Relaxed structures from a DFT study of the aqueous cleavage of the Ga-P bond of Ga(OH)2(H2O)-PH2 (a cluster model of GaP) by HF; 4 further explicit waters

They can include metastable forms and fragments. Learned potentials proposed many of the starting structures.

An intermediate (1 F, 1 Ga, 15 H, 7 O and 1 P atoms, singlet), relaxed in B3LYP-D4 in a continuum of water:
25
pbc="F F F"
O 1.328 0.793 1.358
Ga 0.384 -0.408 0.301
O -1.431 -0.741 0.437
O 0.269 0.938 -1.212
P 0.534 -2.367 2.204
F 0.213 -2.629 -2.537
O -0.817 -0.285 -3.33
O -1.089 3.093 -0.457
O -0.275 2.816 2.115
O 1.398 -1.631 -0.765
H 0.321 2.044 1.906
H -1.918 -0.224 -0.223
H -0.169 0.544 -2.021
H -0.24 1.77 -0.979
H -0.173 -2.261 3.422
H 0.05 -3.626 1.785
H -0.74 3.927 -0.807
H -0.526 -1.204 -3.119
H -1.785 -0.308 -3.283
H -0.848 3.09 0.507
H 0.785 -2.169 -1.697
H 1.727 0.379 2.137
H -0.973 2.453 2.681
H 1.783 -2.781 2.718
H 2.192 -1.215 -1.138
